| compound | symmetry | system | method | result | expt. |
|---|---|---|---|---|---|
| cubic ZnMn2Se4 | Fd-3m | - | DFT-PBE | lattice parameter a 10.69 Å; crystal density 5.347 g/cm^3; ⟨d_NN⟩ 2.510 Å | a = 10.9 Å (spinel) |
| trigonal MnFe2 | P-3m1 | +0.75% biaxial strain in the (0001) plane | DFT-PBE | lattice parameter a 4.042 Å; cell parameter along the c axis 2.417 Å; crystal density 8.092 g/cm^3; ⟨d_NN⟩ 2.417 Å; minimum distance from Mn to its nearest neighbors 2.417 Å; first-shell Mn bond distance (max.) 2.470 Å | - |
| monoclinic TaW6 | C2/m | -2.4% biaxial strain in the (001) plane | DFT-r2SCAN | lattice parameter a 9.837 Å; lattice constant b 3.106 Å; cell parameter along the c axis 7.260 Å; crystal density 19.41 g/cm^3; ⟨d_NN⟩ 2.700 Å; minimum distance from W to its nearest neighbors 2.690 Å | - |
| trigonal GaBPAs | P3m1 | -1.6% biaxial strain in the (0001) plane | DFT-r2SCAN | lattice parameter a 3.525 Å; cell parameter along the c axis 6.103 Å; crystal density 4.713 g/cm^3; ⟨d_NN⟩ 2.149 Å; minimum distance from P to its nearest neighbors 2.122 Å; first-shell P bond distance (max.) 2.333 Å | - |
| orthorhombic PbSnO2 | Pma2 | -1% biaxial strain in the (001) plane | rev-vdW-DF2 | lattice parameter a 4.567 Å; lattice constant b 5.508 Å; cell parameter along the c axis 5.876 Å; crystal density 8.041 g/cm^3; ⟨d_NN⟩ 2.171 Å; minimum distance from Sn to its nearest neighbors 2.114 Å | - |
| orthorhombic InAuO | Cmme | at 9 GPa | DFT-PBEsol | lattice parameter a 6.088 Å; lattice constant b 8.567 Å; cell parameter along the c axis 3.889 Å; crystal density 10.73 g/cm^3; ⟨d_NN⟩ 2.100 Å | - |
| trigonal ScInAlN3 | P3m1 | - | DFT-PBE | lattice parameter a 3.143 Å; cell parameter along the c axis 15.44 Å; crystal density 5.751 g/cm^3; ⟨d_NN⟩ 2.191 Å; minimum distance from In to its nearest neighbors 2.296 Å; first-shell In bond distance (max.) 2.330 Å | - |
| Li3Cr2NiO6 | C2/m | - | PBE+U | lattice parameter a 12.87 Å; lattice constant b 2.941 Å; cell parameter along the c axis 5.879 Å; angle between the a and c axes of the conventional cell 103.2 deg | - |